When Zn2RuPt (P4/mmm) (at 2 GPa) is calculated with GGA-PBEsol, the average volume per atom is 13.4 Å3/atom.
We ran SevenNet-0 (machine-learned potential) on Co3NiC2 (Pm, No. 6) ((001) plane strained biaxially by -1.2%) and found that its average volume per atom is 9.2 Å3/atom.